With DFT-PBEsol, we obtain for ordered Zr0.5Hf0.5GeSb (P4mm) (at the lattice parameters of ZrNbGe2Sb2) a basal-plane ρ_e-ph at 300 K of 12.47 μΩ-cm, a c-axis electron-phonon resistivity at 300 K of 50.48 μΩ-cm, a λ_e-ph of 0.282 and a conduction-electron mean free path at 300 K of 11.63 nm. With DFT-PBEsol, we obtain for ScLaSbTe (R3m) (at the lattice parameters of LaYSbTe) a basal-plane ρ_e-ph at 300 K of 28.88 μΩ-cm, a c-axis electron-phonon resistivity at 300 K of 26.51 μΩ-cm, a λ_e-ph of 0.259 and a conduction-electron mean free path at 300 K of 7.548 nm.